r2SCAN run on c-diindium trioxide, Zn substituting for In, In(C2) site, +3 charge state, 2 unpaired electrons (remark: rough, as an atom is too loosely held to be harmonic; sensitive to a small gap between the defect's levels) finished: on-site force constant of Zn (softest direction) = 5.7 eV/Å², on-site force constant of Zn (intermediate direction) = 12.8 eV/Å², on-site force constant of Zn (stiffest direction) = 17.5 eV/Å²